Simulation summary

Q: What does r2SCAN+rVV10 give for HfCp2Me2 adsorbed on Ru(0001), with a full layer of H in fcc hollows (adsorbed without dissociation, 0.99/nm²)?
A: The adsorbate net charge from Bader analysis is -0.02 e and the adsorption-induced work function change is -0.03 eV.

Q: What does r2SCAN+rVV10//rev-vdW-DF2 give for an adlayer of Me-amd on Sc/Si-terminated ScSi(010) (axes c < a < b) (1.6 nm² cell, Me-amd: N,N'-dimethylacetamidinate) (remark: not checked against measurements)?
A: The E$_f$/adsorbate (mean) at 0.6 per nm², gas references CH$_4$, NH$_3$ and H$_2$ is 2.48 eV, the E$_f$/adsorbate (mean) at 1.3 per nm², gas references CH$_4$, NH$_3$ and H$_2$ is 2.45 eV, the E$_f$/adsorbate (mean) at 1.9 per nm², gas references CH$_4$, NH$_3$ and H$_2$ is 2.43 eV, the E$_f$/adsorbate (mean) at 2.5 per nm², gas references CH$_4$, NH$_3$ and H$_2$ is 2.44 eV, the E$_f$/adsorbate (mean) at 3.1 per nm², gas references CH$_4$, NH$_3$ and H$_2$ is 2.43 eV and the E$_f$/adsorbate (mean) at 3.8 per nm², gas references CH$_4$, NH$_3$ and H$_2$ is 2.73 eV.

Task: estimate the optB88-vdW//rev-vdW-DF2 result for the reaction Ti(CH3NCH2)(N(CH3)2)Cl2* → Ti(N(CH3)2)Cl2* + CH3NCH2* on Si-terminated C54-TiSi2(111) (remark: this method puts whole depositions too far uphill).
Answer: energy of reaction with all species adsorbed separately -0.40 eV

Task: estimate the r2SCAN+rVV10 result for orthorhombic (oIII, Pca2_1) ZrO$_2$ with 3.12% of its oxygen sites left vacant without charge compensation ((001) epilayer, biaxial strain ε$_∥$ = +2%, cell contents Zr$_{32}$O$_{62}$).
Answer: cell volume divided by the number of cation sites 34.70 Å³, mean polar shift of the anions from ideal fluorite positions 0.289 Å and mean in-plane stress (tensile positive) 8.0 GPa

Task: estimate the r2SCAN result for ZrO$_2$:Mg (Pca2₁, 3.12% cation-site substitution, 1.56% of O sites vacant for charge balance) ((001) film, 0% biaxial strain, one Zr$_{31}$MgO$_{63}$ SQS) (remark: not checked against measurements).
Answer: one third of the trace of the static dielectric tensor at fixed strain 25.7, out-of-plane static relative permittivity of the film, strain-clamped 28.2, direction-averaged optical permittivity 4.95, clamped static relative permittivity along a (long axis) 21.5, strain-clamped static dielectric constant ε$_{bb}$ 27.3 and clamped static relative permittivity along the polar axis c 28.2

Task: estimate the PBEsol (partly with r2SCAN force constants) + T-matrix and Boltzmann transport result for Ti incorporated on the B sublattice (TiB) in cubic boron phosphide (charge state +1, off-center Ti, free-carrier scattering neglected) (remark: the same calculation in r2SCAN missed its lab check on dopants that give free carriers; from a small supercell, whose images affect the defect strongly).
Answer: k$_L$ (300 K, defect conc. 1e17 cm⁻³) 491 W/(m K), phononic thermal conductivity at 300 K with 1 × 10¹⁸ defects per cubic centimeter 456 W/(m K), lattice thermal conductivity (LTC) with 1 × 10^19 defects/cm^3 at T = 300 K 324 W/(m K), lattice thermal conductivity at 300 K for a defect concentration of 1 × 10²⁰ cm⁻³ 149 W/(m K) and lattice thermal conductivity (LTC) with 1 × 10^21 defects/cm^3 at T = 300 K 52.0 W/(m K)

Task: estimate the PBEsol result for a 5-atom aluminum nucleus on the clean TiN(100) surface (prior to any reaction with the substrate) (remark: the same calculation in r2SCAN+rVV10 missed its lab check; a larger cell may hold a lower, longer shape).
Answer: energy of the heaped or upright form less the flat-lying form 0.31 eV

Task: estimate the ωB97M-V//ωB97X-D3(BJ) result for the gas-phase dissociation Me-amd⁺ (rearranged) → CH3NC(CH3)NCH2⁺ + H (parent molecule: the neutral radical of the N,N'-dimethylacetamidinato ligand) (remark: not checked against measurements).
Answer: 0 K dissociation energy 1.92 eV

Task: estimate the PBE0-D4//rev-vdW-DF2 result for solid Cu(C8H13N2)2 (C8H13N2 has SMILES CN=C(C)C=C1CCC[N-]1) (molecular crystal, space group Pbca, 8 formula units per primitive cell, an ordered model of a disordered crystal) (remark: the same calculation in rev-vdW-DF2 missed its lab check on differences between like compounds).
Answer: sublimation energy excluding zero-point and thermal contributions 127.8 kJ/mol, estimated sublimation enthalpy ΔH$_{sub}$ at 298 K (static ΔE$_{sub}$ − 2RT) 122.9 kJ/mol and dispersion component (D4) of the static energy of sublimation 140.6 kJ/mol

Q: What does PBEsol give for the band of the C-H stretch of CH bonded to C and Si (2 modes per cell) at the reacting site after the step C2H2(g) → C2H2* (at the two atoms of one dimer (bare Si and bare Si)) on otherwise H-passivated Si(001)-(2×1) surface (cell covering 2.4 square nanometres) (remark: the product may have lower forms)?
A: The average interatomic distance in the bonds that stretch is 1.100 Å.

Task: estimate the vdW-DF2 result for MeNH2 adsorbed on bare NiSi(010), in the setting Pnma, whose b is the shortest axis (adsorbed without dissociation, 0.89/nm²) (remark: not checked against measurements; the thin slab distorts; the surface is metastable, as it has a lower form).
Answer: energy of adsorption, negative when adsorption is favorable -1.01 eV

Task: estimate the PBEsol (partly with r2SCAN force constants) + T-matrix and Boltzmann transport result for Cr incorporated on the Ga sublattice (CrGa) in indium gallium zinc oxide (R3m) (modeled as ordered, defect of charge +1 with 2 unpaired spins, ignoring phonon scattering by free carriers, mean over all directions) (remark: the same calculation in r2SCAN missed its lab check on dopants that give free carriers; the defect's scattering is probably a little low; leaves out scattering by the defect's spin or reorientation; the real, disordered material conducts heat much less well).
Answer: k$_L$ (300 K, defect conc. 1e17 cm⁻³) 23.2 W/(m K), phononic thermal conductivity at 300 K with 1 × 10¹⁸ defects per cubic centimeter 23.2 W/(m K), lattice thermal conductivity (LTC) with 1 × 10^19 defects/cm^3 at T = 300 K 23.1 W/(m K), lattice thermal conductivity at 300 K for a defect concentration of 1 × 10²⁰ cm⁻³ 22.3 W/(m K) and lattice thermal conductivity (LTC) with 1 × 10^21 defects/cm^3 at T = 300 K 18.1 W/(m K)